{"compound": "Co6GeSi", "space_group": "P4/mmm", "method": "r2SCAN meta-GGA", "unscreened plasma frequency [eV]": 5.69, "√⟨v_F²⟩ [×10⁵ m/s]": 4.88, "figure of merit ρ0λ [×10⁻¹⁶ Ω m²]": 9.33, "minimum plasma frequency [eV]": 5.67, "ħω_p (max) [eV]": 5.72, "resistivity scaling figure of merit ρλ for the best axis [×10⁻¹⁶ Ω m²]": 8.89}
{"compound": "BaMgIrAl2", "space_group": "P4/mmm", "method": "r2SCAN meta-GGA", "unscreened plasma frequency [eV]": 2.62, "√⟨v_F²⟩ [×10⁵ m/s]": 4.37, "figure of merit ρ0λ [×10⁻¹⁶ Ω m²]": 33.2, "minimum plasma frequency [eV]": 2.47, "ħω_p (max) [eV]": 2.70, "resistivity scaling figure of merit ρλ for the best axis [×10⁻¹⁶ Ω m²]": 31.2}
{"compound": "Sc3NiRu2Ga3", "space_group": "P-62m", "method": "r2SCAN meta-GGA", "unscreened plasma frequency [eV]": 3.96, "√⟨v_F²⟩ [×10⁵ m/s]": 3.71, "figure of merit ρ0λ [×10⁻¹⁶ Ω m²]": 13.3, "minimum plasma frequency [eV]": 3.18, "ħω_p (max) [eV]": 5.17, "resistivity scaling figure of merit ρλ for the best axis [×10⁻¹⁶ Ω m²]": 8.10}
{"compound": "Zr2NiZn6", "space_group": "P-3m1", "method": "r2SCAN meta-GGA", "unscreened plasma frequency [eV]": 3.28, "√⟨v_F²⟩ [×10⁵ m/s]": 3.52, "figure of merit ρ0λ [×10⁻¹⁶ Ω m²]": 17.8, "minimum plasma frequency [eV]": 2.93, "ħω_p (max) [eV]": 3.90, "resistivity scaling figure of merit ρλ for the best axis [×10⁻¹⁶ Ω m²]": 13.9}
{"compound": "Sr2PtIn6", "space_group": "P-3m1", "method": "r2SCAN meta-GGA", "unscreened plasma frequency [eV]": 4.41, "√⟨v_F²⟩ [×10⁵ m/s]": 6.50, "figure of merit ρ0λ [×10⁻¹⁶ Ω m²]": 17.4, "minimum plasma frequency [eV]": 4.30, "ħω_p (max) [eV]": 4.47, "resistivity scaling figure of merit ρλ for the best axis [×10⁻¹⁶ Ω m²]": 16.7}
{"compound": "Zr2PtGa2", "space_group": "P4/mbm", "method": "r2SCAN meta-GGA", "unscreened plasma frequency [eV]": 2.27, "√⟨v_F²⟩ [×10⁵ m/s]": 3.11, "figure of merit ρ0λ [×10⁻¹⁶ Ω m²]": 33.4, "minimum plasma frequency [eV]": 1.97, "ħω_p (max) [eV]": 2.77, "resistivity scaling figure of merit ρλ for the best axis [×10⁻¹⁶ Ω m²]": 24.0}
{"compound": "Ca2PdCu", "space_group": "Fm-3m", "method": "r2SCAN meta-GGA", "unscreened plasma frequency [eV]": 5.68, "√⟨v_F²⟩ [×10⁵ m/s]": 7.15, "figure of merit ρ0λ [×10⁻¹⁶ Ω m²]": 12.6}
{"compound": "Cs2PaTe3O12", "space_group": "R-3m", "method": "r2SCAN meta-GGA", "unscreened plasma frequency [eV]": 1.99, "√⟨v_F²⟩ [×10⁵ m/s]": 5.45, "figure of merit ρ0λ [×10⁻¹⁶ Ω m²]": 67.3, "minimum plasma frequency [eV]": 0.37, "ħω_p (max) [eV]": 2.42, "resistivity scaling figure of merit ρλ for the best axis [×10⁻¹⁶ Ω m²]": 45.4}
{"compound": "Ba2Sr3Pd2", "space_group": "C2/m", "method": "r2SCAN meta-GGA", "unscreened plasma frequency [eV]": 1.76, "√⟨v_F²⟩ [×10⁵ m/s]": 2.99, "figure of merit ρ0λ [×10⁻¹⁶ Ω m²]": 50.4, "minimum plasma frequency [eV]": 1.70, "ħω_p (max) [eV]": 1.84, "resistivity scaling figure of merit ρλ for the best axis [×10⁻¹⁶ Ω m²]": 44.0}
{"compound": "MoNiSi", "space_group": "P21/m", "method": "r2SCAN meta-GGA", "unscreened plasma frequency [eV]": 2.08, "√⟨v_F²⟩ [×10⁵ m/s]": 1.68, "figure of merit ρ0λ [×10⁻¹⁶ Ω m²]": 20.9, "minimum plasma frequency [eV]": 1.75, "ħω_p (max) [eV]": 2.51, "resistivity scaling figure of merit ρλ for the best axis [×10⁻¹⁶ Ω m²]": 14.3}
{"compound": "Rh8SnGe2", "space_group": "Immm", "method": "r2SCAN meta-GGA", "unscreened plasma frequency [eV]": 3.46, "√⟨v_F²⟩ [×10⁵ m/s]": 2.78, "figure of merit ρ0λ [×10⁻¹⁶ Ω m²]": 12.2, "minimum plasma frequency [eV]": 3.29, "ħω_p (max) [eV]": 3.61, "resistivity scaling figure of merit ρλ for the best axis [×10⁻¹⁶ Ω m²]": 11.2}
{"compound": "Ru4Rh4Pt", "space_group": "I4/mmm", "method": "r2SCAN meta-GGA", "unscreened plasma frequency [eV]": 5.80, "√⟨v_F²⟩ [×10⁵ m/s]": 4.41, "figure of merit ρ0λ [×10⁻¹⁶ Ω m²]": 7.24, "minimum plasma frequency [eV]": 5.53, "ħω_p (max) [eV]": 6.30, "resistivity scaling figure of merit ρλ for the best axis [×10⁻¹⁶ Ω m²]": 5.94}
{"compound": "Ba2Au3GaAl4", "space_group": "P-4m2", "method": "r2SCAN meta-GGA", "unscreened plasma frequency [eV]": 4.26, "√⟨v_F²⟩ [×10⁵ m/s]": 5.56, "figure of merit ρ0λ [×10⁻¹⁶ Ω m²]": 16.3, "minimum plasma frequency [eV]": 2.43, "ħω_p (max) [eV]": 4.93, "resistivity scaling figure of merit ρλ for the best axis [×10⁻¹⁶ Ω m²]": 12.3}
{"compound": "NiIr3", "space_group": "I4/mmm", "method": "r2SCAN meta-GGA", "unscreened plasma frequency [eV]": 5.52, "√⟨v_F²⟩ [×10⁵ m/s]": 4.31, "figure of merit ρ0λ [×10⁻¹⁶ Ω m²]": 7.68, "minimum plasma frequency [eV]": 4.28, "ħω_p (max) [eV]": 6.04, "resistivity scaling figure of merit ρλ for the best axis [×10⁻¹⁶ Ω m²]": 6.54}
{"compound": "YIrGe", "space_group": "Pnma", "method": "r2SCAN meta-GGA", "unscreened plasma frequency [eV]": 2.66, "√⟨v_F²⟩ [×10⁵ m/s]": 4.02, "figure of merit ρ0λ [×10⁻¹⁶ Ω m²]": 29.8, "minimum plasma frequency [eV]": 2.11, "ħω_p (max) [eV]": 2.92, "resistivity scaling figure of merit ρλ for the best axis [×10⁻¹⁶ Ω m²]": 23.2}
{"compound": "TiNb2Au", "space_group": "P4/mmm", "method": "r2SCAN meta-GGA", "unscreened plasma frequency [eV]": 5.13, "√⟨v_F²⟩ [×10⁵ m/s]": 4.09, "figure of merit ρ0λ [×10⁻¹⁶ Ω m²]": 8.42, "minimum plasma frequency [eV]": 4.07, "ħω_p (max) [eV]": 5.58, "resistivity scaling figure of merit ρλ for the best axis [×10⁻¹⁶ Ω m²]": 7.30}
{"compound": "Ba2InGe2", "space_group": "C2/m", "method": "r2SCAN meta-GGA", "unscreened plasma frequency [eV]": 1.94, "√⟨v_F²⟩ [×10⁵ m/s]": 2.99, "figure of merit ρ0λ [×10⁻¹⁶ Ω m²]": 42.5, "minimum plasma frequency [eV]": 1.84, "ħω_p (max) [eV]": 2.00, "resistivity scaling figure of merit ρλ for the best axis [×10⁻¹⁶ Ω m²]": 39.4}
{"compound": "InV4Te8", "space_group": "F-43m", "method": "r²SCAN+rVV10", "unscreened plasma frequency [eV]": 0.14, "√⟨v_F²⟩ [×10⁵ m/s]": 1.22, "transport spin polarisation [%]": -90}
{"compound": "Sc2HfSi2", "space_group": "P4/mbm", "method": "r2SCAN meta-GGA", "unscreened plasma frequency [eV]": 3.06, "√⟨v_F²⟩ [×10⁵ m/s]": 2.78, "figure of merit ρ0λ [×10⁻¹⁶ Ω m²]": 16.0, "minimum plasma frequency [eV]": 2.97, "ħω_p (max) [eV]": 3.10, "resistivity scaling figure of merit ρλ for the best axis [×10⁻¹⁶ Ω m²]": 16.0}
{"compound": "HfPtGa", "space_group": "P-62m", "method": "r2SCAN meta-GGA", "unscreened plasma frequency [eV]": 3.37, "√⟨v_F²⟩ [×10⁵ m/s]": 6.38, "figure of merit ρ0λ [×10⁻¹⁶ Ω m²]": 27.8, "minimum plasma frequency [eV]": 0.74, "ħω_p (max) [eV]": 5.74, "resistivity scaling figure of merit ρλ for the best axis [×10⁻¹⁶ Ω m²]": 9.57}
{"compound": "Pd7P2Te", "space_group": "I4/mmm", "method": "r2SCAN meta-GGA", "unscreened plasma frequency [eV]": 4.31, "√⟨v_F²⟩ [×10⁵ m/s]": 4.55, "figure of merit ρ0λ [×10⁻¹⁶ Ω m²]": 13.6, "minimum plasma frequency [eV]": 2.29, "ħω_p (max) [eV]": 5.02, "resistivity scaling figure of merit ρλ for the best axis [×10⁻¹⁶ Ω m²]": 10.2}
{"compound": "Zr3Te", "space_group": "P21/m", "method": "r2SCAN meta-GGA", "unscreened plasma frequency [eV]": 2.49, "√⟨v_F²⟩ [×10⁵ m/s]": 2.74, "figure of merit ρ0λ [×10⁻¹⁶ Ω m²]": 23.6, "minimum plasma frequency [eV]": 1.76, "ħω_p (max) [eV]": 2.87, "resistivity scaling figure of merit ρλ for the best axis [×10⁻¹⁶ Ω m²]": 18.0}
{"compound": "Ca2Pd5As2", "space_group": "P4/mmm", "method": "r2SCAN meta-GGA", "unscreened plasma frequency [eV]": 3.73, "√⟨v_F²⟩ [×10⁵ m/s]": 5.27, "figure of merit ρ0λ [×10⁻¹⁶ Ω m²]": 20.1, "minimum plasma frequency [eV]": 3.64, "ħω_p (max) [eV]": 3.90, "resistivity scaling figure of merit ρλ for the best axis [×10⁻¹⁶ Ω m²]": 20.0}
{"compound": "Ti2RhCu", "space_group": "I4/mmm", "method": "r2SCAN meta-GGA", "unscreened plasma frequency [eV]": 3.76, "√⟨v_F²⟩ [×10⁵ m/s]": 3.10, "figure of merit ρ0λ [×10⁻¹⁶ Ω m²]": 11.9, "minimum plasma frequency [eV]": 3.66, "ħω_p (max) [eV]": 3.95, "resistivity scaling figure of merit ρλ for the best axis [×10⁻¹⁶ Ω m²]": 11.0}